Simulation summary

Formula & Symmetry & Case & Functional & Remark & Electron affinity χ from a semilocal functional [eV] & Depth of the valence band maximum below the vacuum level in semilocal DFT [eV] \\
\hline
CoSi₃P₃(102) slab & P2₁, no. 4 & - & r2SCAN+rVV10 & about 0.4 eV less on a face of like energy & 4.42 & 5.91 \\
HfGeO₄(001) slab & I4₁/a, no. 88 & - & r2SCAN+rVV10 & - & 3.07 & 8.09 \\
Bi₂SrTe₄(0001) slab & R3̄m, no. 166 & - & r2SCAN+rVV10 & - & 4.43 & 5.33 \\
AsTeSe₂(011̄) slab & P1, no. 1 & - & r2SCAN+rVV10 & from the mean of two faces 0.7 eV apart & 4.66 & 5.17 \\
CdInSbTe & R3m & (01-18) surface & r2SCAN+rVV10 & - & 4.51 & 5.02 \\
Ga₂Si₂O₇(100) slab & P2₁/c, no. 14 & - & r2SCAN+rVV10 & - & 4.43 & 9.05 \\
Ni₅ZrO₁₀B₂(120) slab & Pmc2₁, no. 26 & - & r2SCAN+U+rVV10 & - & 2.95 & 4.83 \\
HoTlTe₂(0001) slab & R3̄m, no. 166 & - & r2SCAN+rVV10 & 4f levels left out & 2.55 & 3.30 \\
RhYO₃(100) slab & Pnma, no. 62 & - & r2SCAN+rVV10 & about 1.1 eV less on a face of like energy & 3.71 & 4.91 \\
BaNd2Sc2O7 & P42/mnm & (001) surface & r2SCAN+rVV10 & from the mean of two faces 1.4 eV apart; 4f levels left out & 0.52 & 4.61 \\
Ba₃ZnB₅O₁₄P(111) slab & Pmn2₁, no. 31 & - & r2SCAN+rVV10 & from the mean of two faces 1.4 eV apart; a learned potential puts a cut that couldn't be used 0.24 J/m² lower & 1.15 & 6.68 \\
Ba₅As₃O₁₂F apatite(0001) slab & - & - & r2SCAN+rVV10 & - & 0.74 & 5.76 \\
Na2Te4O9 & P-1 & (010) surface & r2SCAN+rVV10 & - & 2.87 & 6.23 \\
CaSb2F12 & P-4m2 & (001) surface & r2SCAN+rVV10 & - & 4.79 & 10.81 \\
GaAl2As3 & Cc & (010) surface & r2SCAN+rVV10 & - & 3.75 & 5.47 \\
BaEr2O4 & Pnma & (001) surface & DFT-r2SCAN & about 1.8 eV less on a face of like energy; 4f levels left out & 1.26 & 5.11 \\